DFT results

tetragonal (P42/nmc) Hf0.5Zr0.5O2 with Ti on 6.25% of the cation sites, stress-free, one quasi-random Hf15Zr15Ti2O64 cell by r2SCAN+rVV10 (remark: this method missed its lab check) => energy difference from the polar Pca2_1 phase, E − E(Pca2_1) 41.5 meV per formula unit
OH-terminated amorphous SiO₂ (4.1 OH nm⁻²), reaction O-H* + Ru(EtCp)2 → O-Ru(EtCp)* + EtCpH (Ru(EtCp)2 = bis(ethylcyclopentadienyl)ruthenium) at a full inhibitor layer of butylphosphonic acid (bound by BuPO3H2 + OH* → PC4H10O3* + H2O; 3.4 per nm²), 1.45 nm² periodic slab model by r2SCAN+rVV10 (remark: not checked against measurements; from a constrained structure, not a true saddle; one patch of a glass that a learned potential made; the slab has a lower form) => ΔE_TS (vs. separated reactants) 6.93 eV, activation energy from the adsorbed state 7.81 eV
β-Ga₂O₃:W (C2/m) with [W] = 1.6×10²¹ cm⁻³ (4.17% of the Ga sites), charge-neutral periodic doping, site bonded to 6 oxygen atoms, cell fixed to the undoped r2SCAN lattice, dopant site symmetry m, no spin-orbit interaction by LAK on r2SCAN geometries (remark: not checked against measurements; dopant states pin the Fermi level, so the carrier count is an estimate) => energy shift upon doping of the lowest majority-spin level of the split conduction band minimum -0.316 eV, spectral weight (lowest level of the split CB edge, majority spin) 8 %, change in energy on doping of the second-lowest component of the split majority-spin conduction band edge 0.092 eV, spectral weight of the second-lowest level into which the conduction band edge splits (majority spin) 82 %, shift on doping of the third-lowest level into which the conduction band edge splits (majority spin) 0.274 eV, spectral weight of the third-lowest level into which the conduction band edge splits (majority spin) 7 %
aqueous reaction of water with the SiO₂ model cluster Si(OSiH₃)₂(OH)-OSiH₃ that breaks the Si–O bond, in neat water with 3 additional explicit waters, associative route by LC-ωPBE-D3(BJ)/SMD//B3LYP-D4 (remark: this method missed its lab check) => Gibbs free energy of activation ΔG‡ at 25 °C for the greatest climb from the reactants or any previously reached minimum 82.1 kJ/mol, base-10 logarithm of the per-bond Eyring rate (s⁻¹) in neat water at 25 °C -1.6